Calculated properties

a learned potential, harmonic, on a structure that the potential relaxed and DFT didn't run on LiCoP (space group P4/nmm) finished: minimum optical mode frequency at Γ from a machine-learning force field (MLFF, imaginary modes negative) = 213 cm^-1, MLIP highest zone-center phonon frequency without the non-analytical correction = 408 cm^-1, MLIP-predicted frequency of the softest cell-doubling mode (negative for an unstable mode) = 56 cm^-1, most negative phonon frequency (MLIP, 0 if no imaginary modes) = 0 cm^-1, MLIP maximum phonon frequency = 419 cm^-1, average vibrational frequency calculated with a machine-learned force field = 281 cm^-1